Computed values

ordered Na$_{0.75}$Li$_{0.25}$I in R$\bar{3}$m, #166 was studied in PBE, where its conduction-band effective mass equals 0.28 m_e.
Within LAK, zinc-blende GaP is found to have a conduction-band effective mass of 0.32 m_e. Experimentally, it has an electron mass of 0.25 m_e (n-type, cyclotron mass, B along [100], pulsed-field cyclotron resonance).
Within PBE+D3(BJ), AlGa$_{2}$As$_{3}$ in P3m1, #156 is found to have a conduction-band effective mass of 0.05 m_e.
Within PBEsol, TaLi$_{7}$O$_{6}$ in R3, #146 (remark: doubtful) is found to have a conduction-band effective mass of 2.38 m_e.
ZnSn$_{5}$O$_{6}$ in Pmm2, #25 (+2% strain along [010], no Poisson relaxation) was studied in r2SCAN+D3(BJ), where its conduction-band effective mass equals 0.43 m_e.
Within r2SCAN, ordered Sc$_{0.8}$In$_{0.2}$N in C2/m, #12 is found to have a conduction-band effective mass of 0.42 m_e.
ordered Ba$_{0.5}$Sr$_{0.5}$Hf$_{0.5}$Ti$_{0.5}$O$_{3}$ in P4/nmm, #129 ((001) in-plane biaxial strain of -1.5%) was studied in r2SCAN (remark: doubtful), where its conduction-band effective mass equals 0.70 m_e.
Ta$_{3}$NaO$_{8}$ in Pmmn, #59 (+2.4% strain along [010], no Poisson relaxation) was studied in PBEsol, where its conduction-band effective mass equals 1.04 m_e.
zabuyelite (Li$_{2}$CO$_{3}$) was studied in GLLB-SC, where its conduction-band effective mass equals 2.89 m_e.
ZrGeSi$_{4}$N$_{8}$ in Pm, #6 ((001) in-plane biaxial strain of -3.6%) was studied in PBE, where its conduction-band effective mass equals 1.10 m_e.
Within PBE, ordered W$_{0.5}$Mo$_{0.5}$O$_{3}$ in Pmm2, #25 (remark: doubtful: the gap is so narrow that the bands may be inverted) is found to have a conduction-band effective mass of 0.23 m_e.
Ba4HfZrTi2O12 in I4/mmm (+1% biaxial strain in the (001) plane, other dimensions held) was studied in PBEsol, where its conduction-band effective mass equals 0.62 m_e.